With r2SCAN+rVV10, we obtain for Rb$_6$S$_{17}$Sn$_5$Zn$_4$ (I$\bar{4}$m2) an average net Bader charge per Rb atom of 0.84 e, an average net Bader charge per Zn atom of 0.93 e, an average net Bader charge per Sn atom of 1.60 e and an average net Bader charge per S atom of -0.99 e.
Calculations on BiF$_{12}$K$_6$ (R$\bar{3}$) with HSE06 yield a calculated band gap in one spin channel of 3.22 eV.